Computed values

crystal; symmetry; theory; result
Mo2V4O13; P1; r²SCAN+U; "NN V–O separation 1.65 Å; NN Mo–O separation 1.73 Å"
InCu2BSe4; I-4; r²SCAN; "NN B–Se separation 2.09 Å; NN Cu–Se separation 2.40 Å; NN In–Se separation 2.59 Å"